HSE06 hybrid DFT gives a Pd dopant on an Au site in AuCu₂Zn (I4/mmm) (on 1 of 8 sublattice sites) a D(E) averaged from about 0.4 eV below to about 0.4 eV above E_F of 0.234 states/eV per atom.
DFT-LDA gives Sc₂SbTe (R3̄m) a D(E) averaged from about 0.4 eV below to about 0.4 eV above E_F of 0.550 states/eV per atom.
r2SCAN meta-GGA predicts that a neutral La vacancy in Sr₃La₃ScSe₈ (R3̄m) (30-atom supercell) has a D(E) averaged from about 0.4 eV below to about 0.4 eV above E_F of 0.204 states/eV per atom.
DFT (PBEsol) predicts that La₂Cu₃Ga₄Al (P4̄m2) has a D(E) averaged from about 0.4 eV below to about 0.4 eV above E_F of 0.470 states/eV per atom.
r2SCAN meta-GGA predicts that a neutral La vacancy (11-fold site) in LiLa₃Ti₄O₁₂ (Cm) (40-atom supercell) has a D(E) averaged from about 0.4 eV below to about 0.4 eV above E_F of 0.202 states/eV per atom.
HSE06 hybrid DFT gives Ti substituting for Hf in HfRuGa5 (P4/mmm) (1 in 4) a D(E) averaged from about 0.4 eV below to about 0.4 eV above E_F of 0.289 states/eV per atom.
r2SCAN+rVV10 predicts that a Pd dopant on a Ni site (9-fold site) in Hf₂TiPt₂Ni₂As₄ (Pm) (on 1 of 6 sublattice sites) has a D(E) averaged from about 0.4 eV below to about 0.4 eV above E_F of 0.328 states/eV per atom.
r2SCAN+D3(BJ)-ATM predicts that a Mo dopant on a Hf site (site 1 of 3) in Hf₅Zn (Cmmm) (on 1 of 30 sublattice sites) has a D(E) averaged from about 0.4 eV below to about 0.4 eV above E_F of 0.920 states/eV per atom.
r2SCAN meta-GGA predicts that a neutral Ru-on-Y antisite in Y₂RuNi₃Ga₄ (P4̄m2) (30-atom supercell) has a D(E) averaged from about 0.4 eV below to about 0.4 eV above E_F of 0.535 states/eV per atom.
r2SCAN+SOC gives a Ga dopant on a Sn site in TiSnPt₂Se₈ (P3m1) (on 1 of 4 sublattice sites) a D(E) averaged from about 0.4 eV below to about 0.4 eV above E_F of 0.256 states/eV per atom.
BEEF-vdW predicts that a neutral Ba vacancy in BaCuSn (P6̄m2) (24-atom supercell) has a D(E) averaged from about 0.4 eV below to about 0.4 eV above E_F of 0.777 states/eV per atom.
mBEEF gives a neutral W vacancy in NbWTe₄ (P3̄m1) (48-atom supercell) (remark: doubtful: the cells may differ in a second way, such as a distortion that only some of them made, so their differences needn't come from the stated change) a D(E) averaged from about 0.4 eV below to about 0.4 eV above E_F of 0.572 states/eV per atom.
r2SCAN meta-GGA gives a neutral Zr vacancy (site 1 of 3) in Zr₅Ru (P4/mmm) (24-atom supercell) (remark: doubtful: the average over energy may be far from the value at the Fermi level itself, and can even change the other way) a D(E) averaged from about 0.4 eV below to about 0.4 eV above E_F of 1.066 states/eV per atom.
HSE12s gives a Ga dopant on a Pt site in Sc₄Pt₂PdCu (R3̄m) (on 1 of 8 sublattice sites) a D(E) averaged from about 0.4 eV below to about 0.4 eV above E_F of 0.465 states/eV per atom.
vdW-DF gives a neutral W-on-Mo antisite (next to 8 W) in W₂Mo₅ (I4/mmm) (35-atom supercell) a D(E) averaged from about 0.4 eV below to about 0.4 eV above E_F of 0.609 states/eV per atom.
r2SCAN meta-GGA gives an Al dopant on a Fe site in MnFePt₂Ni₄ (C2/m) (on 1 of 4 sublattice sites) a D(E) averaged from about 0.4 eV below to about 0.4 eV above E_F of 0.844 states/eV per atom, a DOS spin polarization near E_F of -53.57 %, a total magnetic moment per cell of 37.78 μ_B and a maximum site-projected spin moment of 3.681 μ_B.
r2SCAN+rVV10 gives a Ge dopant on an Al site in Sr₂FeAlO₆ (P4/mmm) (on 1 of 4 sublattice sites) (remark: doubtful) a D(E) averaged from about 0.4 eV below to about 0.4 eV above E_F of 0.234 states/eV per atom, a DOS spin polarization near E_F of -14.92 % and a total magnetic moment per cell of 14.46 μ_B.
DFT (PBEsol) predicts that a Cl dopant on a S site in CrS₂ (Pa3̄) (12.5% Cl substitution) has a D(E) averaged from about 0.4 eV below to about 0.4 eV above E_F of 0.443 states/eV per atom, a DOS spin polarization near E_F of -24.85 %, a total magnetic moment per cell of 8.716 μ_B and a maximum site-projected spin moment of 2.270 μ_B.
HSE06 hybrid DFT gives Ag₁₀In₃SnSb₂ (Pm) a D(E) averaged from about 0.4 eV below to about 0.4 eV above E_F of 0.266 states/eV per atom.
DFT-LDA predicts that a S dopant on a N site in La₉In₃N₂ (P3̄m1) (on 1 of 4 sublattice sites) has a D(E) averaged from about 0.4 eV below to about 0.4 eV above E_F of 0.867 states/eV per atom.
r2SCAN meta-GGA predicts that neutral interstitial H in Y₃Sb (P1) (32-atom supercell) has a D(E) averaged from about 0.4 eV below to about 0.4 eV above E_F of 1.176 states/eV per atom.
BEEF-vdW gives BaCa2Mg (P4/mmm) a D(E) averaged from about 0.4 eV below to about 0.4 eV above E_F of 1.260 states/eV per atom.
HSE06 hybrid DFT predicts that KTlAu2Te2 (P-3m1) has a D(E) averaged from about 0.4 eV below to about 0.4 eV above E_F of 0.046 states/eV per atom.
HSE12s gives CoCu₃Ni (Cm) (remark: doubtful: it relaxed to a cell whose proportions differ from the given one's by over 8%) a D(E) averaged from about 0.4 eV below to about 0.4 eV above E_F of 0.262 states/eV per atom, a DOS spin polarization near E_F of -11.57 %, a maximum site-projected spin moment of 2.054 μ_B and a ΔE_mix vs. I4/m Co₄Ni and I4/m Cu₄Ni of -130.4 meV atom⁻¹.
r2SCAN meta-GGA gives Cd substituting for Zn in La2FeZnC (P4/mmm) (1 in 6) (remark: doubtful: the cells may be in different spin or electronic states, so their differences needn't come from the stated change) a D(E) averaged from about 0.4 eV below to about 0.4 eV above E_F of 0.695 states/eV per atom.
DFT (PBEsol) predicts that TaIrCu₄ (F4̄3m) has a D(E) averaged from about 0.4 eV below to about 0.4 eV above E_F of 0.365 states/eV per atom.
DFT (PBEsol) gives a neutral As-on-Ga antisite in GaAl3N2As2 (P3m1) (32-atom cell) a D(E) averaged from about 0.4 eV below to about 0.4 eV above E_F of 0.180 states/eV per atom.
r2SCAN-L gives rocksalt TiC a D(E) averaged from about 0.4 eV below to about 0.4 eV above E_F of 0.148 states/eV per atom.
SOGGA11 predicts that ZrMo₃S₈ (P6̄m2) has a D(E) averaged from about 0.4 eV below to about 0.4 eV above E_F of 0.138 states/eV per atom.
r2SCAN+D3(BJ) predicts that ZrPd6Zn (P4/mmm) has a D(E) averaged from about 0.4 eV below to about 0.4 eV above E_F of 0.570 states/eV per atom.
HSE06 hybrid DFT gives La₂RuCo₃ (P6₃/mmc) a D(E) averaged from about 0.4 eV below to about 0.4 eV above E_F of 0.575 states/eV per atom.
DFT-LDA gives an Al dopant on a Sn site (6-fold site) in Ni₃Sn₂ (C2/m) (on 1 of 12 sublattice sites) a D(E) averaged from about 0.4 eV below to about 0.4 eV above E_F of 0.563 states/eV per atom.